Calculated properties

Hf3TiPt18In2 (space group #107)
functional: OFR2
mean density of states in a window of roughly ±0.4 eV centred on EF: 0.409 states/eV per atom

AgCu2Al2 (space group P4/mbm), neutral Al-on-Ag antisite, 40-atom cell
functional: GGA-PBEsol
mean density of states in a window of roughly ±0.4 eV centred on EF: 0.297 states/eV per atom